Simulation summary

[HISS+SOC] K2O4U (No. 139): calculated min. direct gap = 4.735 eV
[PBE0] AlBiO6Zn2 (No. 146), (11-20) in-plane biaxial strain of -2%: calculated min. direct gap = 3.330 eV